1. adsorbate-free Co (0001) facet, surface Co atom (bonded to H and 9 Co, and to B of the adsorbate; 0.1 Å above the adsorbate-free surface's top heavy atom; one of 2 alike) beside the adsorbed product of the step B2H6 → H* + B2H5* (B2H6 dissociates at its B-H bond), adsorption density 1.19 nm⁻²: RPBE ΔSCF on r2SCAN+rVV10 geometries (remark: its lab check passed, but had no case like this; its calibration, in a metal, may not carry over; the product may have lower forms; about the mean of a spin-split line) Co 2p3/2 BE (vs. EF, one-point calibration to experiment) 778.20 eV
2. adsorbate-free Cu (100) facet, Co atom (in C6H5CoO; bonded to 6 C, and to 4 Cu of the surface) of the adsorbed product of the step CoCp(CO)2 → Co(C5H5)(CO)* + CO*, adsorption density 0.99 nm⁻²: PBEsol ΔSCF on r2SCAN+rVV10 geometries (remark: its lab check passed, but had no case like this; its calibration, in a metal, may not carry over; the product may have lower forms; less sure for a transition metal in a compound) Co 2p3/2 BE (vs. EF, one-point calibration to experiment) 778.74 eV